crystal; system; theory; remark; result
ZrO2 (tetragonal, P42/nmc) with [Y] = 12.5% of cation sites, compensating [V_O] = 3.12% of O sites and the dopants filling consecutive cation planes normal to the FE-phase b axis one by one; Zr28Y4O62 supercell, zero stress; r2SCAN+rVV10; -; "average QTAIM atomic charge of Y 2.25 e; average QTAIM atomic charge of Zr 2.69 e; average QTAIM atomic charge of O -1.36 e"
antipolar orthorhombic (Pbca) ZrO2 co-doped with 6.25 cat.% Y and 6.25 cat.% Ta; epitaxially strained to the (001) plane of the polar phase at -2% biaxial strain, in its own lowest-energy orientation, single Zr28Y2Ta2O64 SQS; r2SCAN+rVV10; -; "average QTAIM atomic charge of Y 2.25 e; average QTAIM atomic charge of Zr 2.69 e; average QTAIM atomic charge of Ta 3.04 e; average QTAIM atomic charge of O -1.34 e"
Y/Nb co-doped tetragonal ZrO2 (P42/nmc) with 3.12% Y and 3.12% Nb on the cation sites; fully relaxed Zr30YNbO64 supercell, one special quasi-random structure; r2SCAN+rVV10; -; "average QTAIM atomic charge of Y 2.26 e; average QTAIM atomic charge of Zr 2.70 e; average QTAIM atomic charge of Nb 2.84 e; average QTAIM atomic charge of O -1.34 e"
vacancy-compensated antipolar Pbca-HfO2 (6.25 cation% Y, 6.25 cation% Sc, 3.12% of O sites vacant); fully relaxed Hf28Y2Sc2O62 supercell, one special quasi-random structure; r2SCAN+rVV10; -; "average QTAIM atomic charge of Y 2.26 e; average QTAIM atomic charge of Hf 2.72 e; average QTAIM atomic charge of Sc 2.13 e; average QTAIM atomic charge of O -1.37 e"
Y/Ta co-doped tetragonal Hf0.5Zr0.5O2 (P42/nmc) with 3.12% Y and 3.12% Ta on the cation sites; fully relaxed Hf15Zr15YTaO64 supercell, one special quasi-random structure; r2SCAN+rVV10; -; "average QTAIM atomic charge of Y 2.26 e; average QTAIM atomic charge of Hf 2.74 e; average QTAIM atomic charge of Zr 2.70 e; average QTAIM atomic charge of Ta 3.00 e; average QTAIM atomic charge of O -1.36 e"
P42/nmc-phase Hf0.5Zr0.5O2 with 12.5% Y and 6.25% Ti cation substitution, compensated by vacancies on 3.12% of the O sites; fully relaxed Hf13Zr13Y4Ti2O62 supercell, one special quasi-random structure; r2SCAN+rVV10; the tetragonal cell is distorted, and is tetragonal only on average; "average QTAIM atomic charge of Y 2.25 e; average QTAIM atomic charge of Hf 2.73 e; average QTAIM atomic charge of Zr 2.69 e; average QTAIM atomic charge of Ti 2.30 e; average QTAIM atomic charge of O -1.36 e"
yttrium and tantalum co-doped HfO2, monoclinic P21/c polymorph, 12.5% and 12.5% of cation sites respectively; fully relaxed Hf24Y4Ta4O64 supercell, one special quasi-random structure; r2SCAN+rVV10; -; "average QTAIM atomic charge of Y 2.23 e; average QTAIM atomic charge of Hf 2.72 e; average QTAIM atomic charge of Ta 3.03 e; average QTAIM atomic charge of O -1.35 e"
antipolar orthorhombic (Pbca) Hf0.5Zr0.5O2 with Y on 12.5% of the cation sites and Ta on 12.5% of the cation sites; stress-free, one quasi-random Hf12Zr12Y4Ta4O64 cell; r2SCAN+rVV10; -; "average QTAIM atomic charge of Y 2.24 e; average QTAIM atomic charge of Hf 2.73 e; average QTAIM atomic charge of Zr 2.69 e; average QTAIM atomic charge of Ta 3.04 e; average QTAIM atomic charge of O -1.35 e"
P42/nmc tetragonal Hf0.5Zr0.5O2, Y on 6.25% of cation sites, compensating O vacancies on 1.56% of O sites; epitaxially strained to the (001) plane of the polar phase at -1% biaxial strain, in its own lowest-energy orientation, single Hf15Zr15Y2O63 SQS; r2SCAN+rVV10; -; "average QTAIM atomic charge of Y 2.26 e; average QTAIM atomic charge of Hf 2.73 e; average QTAIM atomic charge of Zr 2.70 e; average QTAIM atomic charge of O -1.36 e"
yttrium-doped ZrO2 in the polar Pca2_1 phase, Y on 6.25% of cation sites with compensating V_O on 1.56% of O sites; epitaxially strained to the (111) plane of the polar phase at +2% biaxial strain, in its own lowest-energy orientation, single Zr30Y2O63 SQS; r2SCAN+rVV10; -; "average QTAIM atomic charge of Y 2.25 e; average QTAIM atomic charge of Zr 2.69 e; average QTAIM atomic charge of O -1.35 e"
polar orthorhombic (Pca21) HfO2 with Y on 12.5% of the cation sites, Ti on 6.25% of the cation sites and compensating vacancies on 3.12% of the O sites; stress-free, one quasi-random Hf26Y4Ti2O62 cell; r2SCAN+rVV10; the polar phase is strongly distorted; "average QTAIM atomic charge of Y 2.25 e; average QTAIM atomic charge of Hf 2.72 e; average QTAIM atomic charge of Ti 2.33 e; average QTAIM atomic charge of O -1.36 e"
tetragonal (P42/nmc) HfO2 with Y on 6.25% of the cation sites, Ce on 3.12% of the cation sites and compensating vacancies on 1.56% of the O sites; stress-free, one quasi-random Hf29Y2CeO63 cell; r2SCAN+rVV10; -; "average QTAIM atomic charge of Y 2.26 e; average QTAIM atomic charge of Hf 2.73 e; average QTAIM atomic charge of Ce 2.42 e; average QTAIM atomic charge of O -1.37 e"
monoclinic (P21/c) ZrO2 with Y on 3.12% of the cation sites and Ta on 3.12% of the cation sites; stress-free, one quasi-random Zr30YTaO64 cell; r2SCAN+rVV10; -; "average QTAIM atomic charge of Y 2.24 e; average QTAIM atomic charge of Zr 2.68 e; average QTAIM atomic charge of Ta 3.03 e; average QTAIM atomic charge of O -1.34 e"
polar orthorhombic (Pca21) Hf0.5Zr0.5O2 with Y on 6.25% of the cation sites and Ta on 6.25% of the cation sites; (001) film at -2% biaxial strain, one quasi-random Hf14Zr14Y2Ta2O64 cell; r2SCAN+rVV10; -; "average QTAIM atomic charge of Y 2.24 e; average QTAIM atomic charge of Hf 2.72 e; average QTAIM atomic charge of Zr 2.69 e; average QTAIM atomic charge of Ta 3.04 e; average QTAIM atomic charge of O -1.35 e"
P42/nmc-phase ZrO2 with 3.12% Y and 3.12% Sc cation substitution, compensated by vacancies on 1.56% of the O sites; fully relaxed Zr30YScO63 supercell, one special quasi-random structure; r2SCAN+rVV10; -; "average QTAIM atomic charge of Y 2.26 e; average QTAIM atomic charge of Zr 2.70 e; average QTAIM atomic charge of Sc 2.11 e; average QTAIM atomic charge of O -1.35 e"
HfO2:(Y,Nb) in the polar Pca2₁ phase, on 6.25% and 6.25% of cation sites respectively; fully relaxed Hf28Y2Nb2O64 supercell, one special quasi-random structure; r2SCAN+rVV10; -; "average QTAIM atomic charge of Y 2.25 e; average QTAIM atomic charge of Hf 2.73 e; average QTAIM atomic charge of Nb 2.88 e; average QTAIM atomic charge of O -1.36 e"
yttrium-doped HfO2 in the polar Pca2_1 phase, Y on 12.5% of cation sites with compensating V_O on 3.12% of O sites; fully relaxed Hf28Y4O62 supercell, one special quasi-random structure; r2SCAN+rVV10; -; "average QTAIM atomic charge of Y 2.25 e; average QTAIM atomic charge of Hf 2.72 e; average QTAIM atomic charge of O -1.37 e"
tetragonal (P42/nmc) Hf0.5Zr0.5O2 with Y on 3.12% of the cation sites, Sc on 3.12% of the cation sites and compensating vacancies on 1.56% of the O sites; stress-free, one quasi-random Hf15Zr15YScO63 cell; r2SCAN+rVV10; -; "average QTAIM atomic charge of Y 2.26 e; average QTAIM atomic charge of Hf 2.74 e; average QTAIM atomic charge of Zr 2.70 e; average QTAIM atomic charge of Sc 2.12 e; average QTAIM atomic charge of O -1.36 e"
yttrium-doped ZrO2, monoclinic P21/c polymorph, 6.25% cation-site substitution, 1.56% of O sites vacant as compensation; fully relaxed Zr30Y2O63 supercell, one special quasi-random structure; r2SCAN+rVV10; -; "average QTAIM atomic charge of Y 2.24 e; average QTAIM atomic charge of Zr 2.68 e; average QTAIM atomic charge of O -1.35 e"
polar orthorhombic (Pca21) HfO2 with Y on 3.12% of the cation sites and Ta on 3.12% of the cation sites; stress-free, one quasi-random Hf30YTaO64 cell; r2SCAN+rVV10; -; "average QTAIM atomic charge of Y 2.25 e; average QTAIM atomic charge of Hf 2.73 e; average QTAIM atomic charge of Ta 3.04 e; average QTAIM atomic charge of O -1.36 e"
tetragonal (P42/nmc) HfO2 with Y on 6.25% of the cation sites and compensating vacancies on 1.56% of the O sites; clamped to the polar phase's (001) plane at +1% biaxial strain, in its own lowest orientation, one quasi-random Hf30Y2O63 cell; r2SCAN+rVV10; the tetragonal cell is distorted, and is tetragonal only on average; "average QTAIM atomic charge of Y 2.26 e; average QTAIM atomic charge of Hf 2.73 e; average QTAIM atomic charge of O -1.37 e"
Y/Ta co-doped tetragonal ZrO2 (P42/nmc) with 6.25% Y and 6.25% Ta on the cation sites; fully relaxed Zr28Y2Ta2O64 supercell, one special quasi-random structure; r2SCAN+rVV10; -; "average QTAIM atomic charge of Y 2.27 e; average QTAIM atomic charge of Zr 2.70 e; average QTAIM atomic charge of Ta 3.00 e; average QTAIM atomic charge of O -1.34 e"
P42/nmc-phase HfO2 with 3.12% Y and 3.12% Sc cation substitution, compensated by vacancies on 1.56% of the O sites; fully relaxed Hf30YScO63 supercell, one special quasi-random structure; r2SCAN+rVV10; the tetragonal cell is distorted, and is tetragonal only on average; "average QTAIM atomic charge of Y 2.26 e; average QTAIM atomic charge of Hf 2.73 e; average QTAIM atomic charge of Sc 2.11 e; average QTAIM atomic charge of O -1.37 e"
antipolar orthorhombic (Pbca) ZrO2 co-doped with 12.5 cat.% Y and 6.25 cat.% Mo; fully relaxed Zr26Y4Mo2O64 supercell, one special quasi-random structure; r2SCAN+rVV10; -; "average QTAIM atomic charge of Y 2.25 e; average QTAIM atomic charge of Zr 2.69 e; average QTAIM atomic charge of Mo 2.84 e; average QTAIM atomic charge of O -1.32 e"
antipolar orthorhombic (Pbca) HfO2 with Y on 6.25% of the cation sites and F on 3.12% of the anion sites; stress-free, one quasi-random Hf30Y2O62F2 cell; r2SCAN+rVV10; -; "average QTAIM atomic charge of Y 2.26 e; average QTAIM atomic charge of Hf 2.73 e; average QTAIM atomic charge of O -1.37 e; average QTAIM atomic charge of F -0.82 e"
polar orthorhombic (Pca21) HfO2 with Y on 12.5% of the cation sites, Ge on 6.25% of the cation sites and compensating vacancies on 3.12% of the O sites; stress-free, one quasi-random Hf26Y4Ge2O62 cell; r2SCAN+rVV10; -; "average QTAIM atomic charge of Y 2.26 e; average QTAIM atomic charge of Hf 2.72 e; average QTAIM atomic charge of Ge 2.48 e; average QTAIM atomic charge of O -1.37 e"
non-polar orthorhombic (Pbcn) Hf0.5Zr0.5O2 with Y on 6.25% of the cation sites and F on 3.12% of the anion sites; stress-free, one quasi-random Hf15Zr15Y2O62F2 cell; r2SCAN+rVV10; -; "average QTAIM atomic charge of Y 2.28 e; average QTAIM atomic charge of Hf 2.73 e; average QTAIM atomic charge of Zr 2.70 e; average QTAIM atomic charge of O -1.36 e; average QTAIM atomic charge of F -0.82 e"
yttrium and tantalum co-doped Hf0.5Zr0.5O2, monoclinic P21/c polymorph, 6.25% and 6.25% of cation sites respectively; fully relaxed Hf14Zr14Y2Ta2O64 supercell, one special quasi-random structure; r2SCAN+rVV10; -; "average QTAIM atomic charge of Y 2.24 e; average QTAIM atomic charge of Hf 2.72 e; average QTAIM atomic charge of Zr 2.68 e; average QTAIM atomic charge of Ta 3.04 e; average QTAIM atomic charge of O -1.35 e"
antipolar orthorhombic (Pbca) ZrO2 with Y on 6.25% of the cation sites, compensating vacancies on 1.56% of the O sites and uncompensated vacancies on 1.56% of the O sites; stress-free, one quasi-random Zr30Y2O62 cell; r2SCAN+rVV10; -; "average QTAIM atomic charge of Y 2.23 e; average QTAIM atomic charge of Zr 2.65 e; average QTAIM atomic charge of O -1.35 e"
tetragonal (P42/nmc) HfO2 with Y on 6.25% of the cation sites and Ta on 6.25% of the cation sites; clamped to the polar phase's (001) plane at 0% biaxial strain, in its own lowest orientation, one quasi-random Hf28Y2Ta2O64 cell; r2SCAN+rVV10; the tetragonal cell is distorted, and is tetragonal only on average; "average QTAIM atomic charge of Y 2.26 e; average QTAIM atomic charge of Hf 2.74 e; average QTAIM atomic charge of Ta 3.01 e; average QTAIM atomic charge of O -1.36 e"
tetragonal (P42/nmc) Hf0.5Zr0.5O2 with Y on 12.5% of the cation sites, Ge on 6.25% of the cation sites and compensating vacancies on 3.12% of the O sites; stress-free, one quasi-random Hf13Zr13Y4Ge2O62 cell; r2SCAN+rVV10; -; "average QTAIM atomic charge of Y 2.26 e; average QTAIM atomic charge of Hf 2.73 e; average QTAIM atomic charge of Zr 2.69 e; average QTAIM atomic charge of Ge 2.49 e; average QTAIM atomic charge of O -1.36 e"
P42/nmc-phase ZrO2 with 6.25% Y and 6.25% Ga cation substitution, compensated by vacancies on 3.12% of the O sites; fully relaxed Zr28Y2Ga2O62 supercell, one special quasi-random structure; r2SCAN+rVV10; -; "average QTAIM atomic charge of Y 2.27 e; average QTAIM atomic charge of Zr 2.69 e; average QTAIM atomic charge of Ga 1.99 e; average QTAIM atomic charge of O -1.35 e"